DFT results

optB88-vdW//rev-vdW-DF2 predicts that N<sub>2</sub>(ads) → 2 N(ads) on Ru(0001) (remark: not checked against measurements) has a reaction energy E<sub>rxn</sub>, non-interacting separate adsorbates of -1.57 eV.